Calculated properties

Crystal	Space group	Method	Result
monoclinic Ag<sub>5</sub>Y<sub>2</sub>F<sub>12</sub>	C2/m	r²SCAN	closest Ag–F contact distance 2.13 Å; closest Y–F contact distance 2.14 Å
tetragonal PtNiHf	P4/nmm	r²SCAN	Im ε<sub>inter</sub> at ħω = 0.5 eV 41; Im ε<sub>inter</sub> at ħω = 0.75 eV 60; Im ε<sub>inter</sub> at ħω = 1 eV 38; Im ε<sub>inter</sub> at ħω = 1.25 eV 35; Im ε<sub>inter</sub> at ħω = 1.5 eV 33; Im ε<sub>inter</sub> at ħω = 2 eV 38